First-principles data

α-quartz-type GaAsO4 (space group P3121) | r2SCAN+rVV10 | magnetic moment: 0.00 μB per atom
Lu2O6Te (space group P2_12_12, No. 18) | r2SCAN+rVV10 | magnetic moment: 0.00 μB per atom
ZrTiW (space group Imma) | DFT (PBE) | magnetic moment: 0.00 μB per atom
Sr2ScUO6 (space group Fm-3m) | r2SCAN meta-GGA | magnetic moment: 0.00 μB per atom
Au2Cl5Cs2I (space group Pmm2, No. 25) | r2SCAN+rVV10 | magnetic moment: 0.00 μB per atom
CuKSe2Zn (space group I-4m2, No. 119) | DFT (PBE) | magnetic moment: 0.00 μB per atom
CuOPTh (space group P4/nmm, No. 129) | r2SCAN+rVV10 | magnetic moment: 0.00 μB per atom
Na2O7Zn6 (space group P-6, No. 174) | r2SCAN meta-GGA | magnetic moment: 0.00 μB per atom
FeV2Se4 (space group P2/m) | r2SCAN meta-GGA | magnetic moment: 0.00 μB per atom
MoNb3Ta3Ti (space group Pmm2, No. 25) | r2SCAN+rVV10 | magnetic moment: 0.00 μB per atom
H2OSi (space group I4_1, No. 80) | r2SCAN+D4 | magnetic moment: 0.00 μB per atom
Ra2ZnWO6 (space group Fm-3m) | r2SCAN meta-GGA | magnetic moment: 0.00 μB per atom
AlCoFeO4 (space group Imma, No. 74) | r2SCAN+U | magnetic moment: 1.14 μB per atom; vs measured: AlCoFeO4 (spinel, Fd-3m): saturation moment per atom 0.133 μB (0 K)
BiGa3Ni2 (space group R-3m, No. 166) | r2SCAN meta-GGA | magnetic moment: 0.00 μB per atom
Cl2MgO2Sr2 (space group C2/m, No. 12) | r2SCAN+rVV10 | magnetic moment: 0.00 μB per atom
Co2O5Sr2 (space group Pm, No. 6) | r2SCAN+U | magnetic moment: 0.00 μB per atom